LiSbS2 (C2/c) by DFT-r2SCAN → square root of the per-axis mean-square displacement (MSD) of Li at 0 K 0.128 Å, square root of the per-axis mean-square displacement (MSD) of Sb at 0 K 0.044 Å, square root of the per-axis mean-square displacement (MSD) of S at 0 K 0.063 Å
HfP2S6 (#146) by r2SCAN+rVV10 → square root of the per-axis mean-square displacement (MSD) of Hf at 0 K 0.035 Å, square root of the per-axis mean-square displacement (MSD) of P at 0 K 0.047 Å, square root of the per-axis mean-square displacement (MSD) of S at 0 K 0.055 Å
Ag2SiF6 (C2/m) by DFT-r2SCAN → square root of the per-axis mean-square displacement (MSD) of Ag at 0 K 0.052 Å, square root of the per-axis mean-square displacement (MSD) of Si at 0 K 0.049 Å, square root of the per-axis mean-square displacement (MSD) of F at 0 K 0.073 Å
F3MoNa3O3 (#146) by DFT-r2SCAN → square root of the per-axis mean-square displacement (MSD) of Na at 0 K 0.065 Å, square root of the per-axis mean-square displacement (MSD) of Mo at 0 K 0.036 Å, square root of the per-axis mean-square displacement (MSD) of O at 0 K 0.064 Å, square root of the per-axis mean-square displacement (MSD) of F at 0 K 0.064 Å
Sc4Ti3O12 (P1) by DFT-r2SCAN → square root of the per-axis mean-square displacement (MSD) of Sc at 0 K 0.041 Å, square root of the per-axis mean-square displacement (MSD) of Ti at 0 K 0.040 Å, square root of the per-axis mean-square displacement (MSD) of O at 0 K 0.054 Å
HgMg3Se4 (#31) by r2SCAN+rVV10 → square root of the per-axis mean-square displacement (MSD) of Mg at 0 K 0.062 Å, square root of the per-axis mean-square displacement (MSD) of Hg at 0 K 0.046 Å, square root of the per-axis mean-square displacement (MSD) of Se at 0 K 0.047 Å
BiIrO4 (#15) by DFT-r2SCAN → square root of the per-axis mean-square displacement (MSD) of Bi at 0 K 0.032 Å, square root of the per-axis mean-square displacement (MSD) of Ir at 0 K 0.025 Å, square root of the per-axis mean-square displacement (MSD) of O at 0 K 0.056 Å
magnesium selenide (MgSe) (#160) by r2SCAN+rVV10 → square root of the per-axis mean-square displacement (MSD) of Mg at 0 K 0.061 Å, square root of the per-axis mean-square displacement (MSD) of Se at 0 K 0.047 Å
NbO6TaZn (#18) by DFT-r2SCAN → square root of the per-axis mean-square displacement (MSD) of Zn at 0 K 0.042 Å, square root of the per-axis mean-square displacement (MSD) of Ta at 0 K 0.027 Å, square root of the per-axis mean-square displacement (MSD) of Nb at 0 K 0.032 Å, square root of the per-axis mean-square displacement (MSD) of O at 0 K 0.054 Å
BaGe2HfO7 (#5) by DFT-r2SCAN → square root of the per-axis mean-square displacement (MSD) of Ba at 0 K 0.037 Å, square root of the per-axis mean-square displacement (MSD) of Hf at 0 K 0.028 Å, square root of the per-axis mean-square displacement (MSD) of Ge at 0 K 0.034 Å, square root of the per-axis mean-square displacement (MSD) of O at 0 K 0.059 Å
Cu2GeHgS2Se2 (#42) by DFT-r2SCAN → square root of the per-axis mean-square displacement (MSD) of Cu at 0 K 0.055 Å, square root of the per-axis mean-square displacement (MSD) of Hg at 0 K 0.045 Å, square root of the per-axis mean-square displacement (MSD) of Ge at 0 K 0.041 Å, square root of the per-axis mean-square displacement (MSD) of Se at 0 K 0.043 Å, square root of the per-axis mean-square displacement (MSD) of S at 0 K 0.051 Å
AlPSSe3 (#1) by r2SCAN+rVV10 → square root of the per-axis mean-square displacement (MSD) of Al at 0 K 0.054 Å, square root of the per-axis mean-square displacement (MSD) of P at 0 K 0.047 Å, square root of the per-axis mean-square displacement (MSD) of Se at 0 K 0.047 Å, square root of the per-axis mean-square displacement (MSD) of S at 0 K 0.056 Å
IrLa2LiO6 (#14) by DFT-r2SCAN → square root of the per-axis mean-square displacement (MSD) of Li at 0 K 0.087 Å, square root of the per-axis mean-square displacement (MSD) of La at 0 K 0.035 Å, square root of the per-axis mean-square displacement (MSD) of Ir at 0 K 0.027 Å, square root of the per-axis mean-square displacement (MSD) of O at 0 K 0.058 Å
AgMgInSe3 (Cm) by r2SCAN+rVV10 → square root of the per-axis mean-square displacement (MSD) of Ag at 0 K 0.058 Å, square root of the per-axis mean-square displacement (MSD) of Mg at 0 K 0.062 Å, square root of the per-axis mean-square displacement (MSD) of In at 0 K 0.044 Å, square root of the per-axis mean-square displacement (MSD) of Se at 0 K 0.048 Å
Ag2BaMnS4 (#23) by DFT-r2SCAN → square root of the per-axis mean-square displacement (MSD) of Ag at 0 K 0.053 Å, square root of the per-axis mean-square displacement (MSD) of Ba at 0 K 0.043 Å, square root of the per-axis mean-square displacement (MSD) of Mn at 0 K 0.053 Å, square root of the per-axis mean-square displacement (MSD) of S at 0 K 0.059 Å
tungsten oxytetrafluoride (WOF4) (#79) by r2SCAN+rVV10 → square root of the per-axis mean-square displacement (MSD) of W at 0 K 0.034 Å, square root of the per-axis mean-square displacement (MSD) of O at 0 K 0.062 Å, square root of the per-axis mean-square displacement (MSD) of F at 0 K 0.067 Å
AlNiS2 (#24) by DFT-r2SCAN → square root of the per-axis mean-square displacement (MSD) of Ni at 0 K 0.051 Å, square root of the per-axis mean-square displacement (MSD) of Al at 0 K 0.052 Å, square root of the per-axis mean-square displacement (MSD) of S at 0 K 0.050 Å
Al2O7Sb2Sr (#155) by DFT-r2SCAN → square root of the per-axis mean-square displacement (MSD) of Sr at 0 K 0.043 Å, square root of the per-axis mean-square displacement (MSD) of Al at 0 K 0.046 Å, square root of the per-axis mean-square displacement (MSD) of Sb at 0 K 0.037 Å, square root of the per-axis mean-square displacement (MSD) of O at 0 K 0.062 Å
F6InZn (#148) by DFT-r2SCAN → square root of the per-axis mean-square displacement (MSD) of Zn at 0 K 0.041 Å, square root of the per-axis mean-square displacement (MSD) of In at 0 K 0.038 Å, square root of the per-axis mean-square displacement (MSD) of F at 0 K 0.068 Å
C2H6KN4O4P (#43) by r2SCAN+rVV10 → square root of the per-axis mean-square displacement (MSD) of K at 0 K 0.066 Å, square root of the per-axis mean-square displacement (MSD) of C at 0 K 0.058 Å, square root of the per-axis mean-square displacement (MSD) of P at 0 K 0.048 Å, square root of the per-axis mean-square displacement (MSD) of O at 0 K 0.069 Å, square root of the per-axis mean-square displacement (MSD) of N at 0 K 0.068 Å, square root of the per-axis mean-square displacement (MSD) of H at 0 K 0.133 Å
Ag2AsCuS4 (#82) by DFT-r2SCAN → square root of the per-axis mean-square displacement (MSD) of Ag at 0 K 0.057 Å, square root of the per-axis mean-square displacement (MSD) of Cu at 0 K 0.056 Å, square root of the per-axis mean-square displacement (MSD) of As at 0 K 0.041 Å, square root of the per-axis mean-square displacement (MSD) of S at 0 K 0.055 Å
MgZnTe2 (Pmn21) by r2SCAN+rVV10 → square root of the per-axis mean-square displacement (MSD) of Zn at 0 K 0.051 Å, square root of the per-axis mean-square displacement (MSD) of Te at 0 K 0.042 Å
Mg2MnNbO6 (#1) by r2SCAN+U → square root of the per-axis mean-square displacement (MSD) of Mg at 0 K 0.050 Å, square root of the per-axis mean-square displacement (MSD) of Mn at 0 K 0.037 Å, square root of the per-axis mean-square displacement (MSD) of Nb at 0 K 0.032 Å, square root of the per-axis mean-square displacement (MSD) of O at 0 K 0.054 Å
vanadium pentoxide (V2O5) (#9) by DFT-r2SCAN → square root of the per-axis mean-square displacement (MSD) of V at 0 K 0.043 Å, square root of the per-axis mean-square displacement (MSD) of O at 0 K 0.066 Å